DFT results

spin-polarised G₀W₀@r2SCAN+U gives spinel Fe2GeO4 (start: r²SCAN+U) a margin from the conduction edge up to the lowest empty d level by G0W0 from r2SCAN+U of 1.27 eV. spin-polarised G₀W₀@r2SCAN+U gives Ni4SrO8 in R-3m (start: r²SCAN+U) a margin from the conduction edge up to the lowest empty d level by G0W0 from r2SCAN+U of 0.00 eV.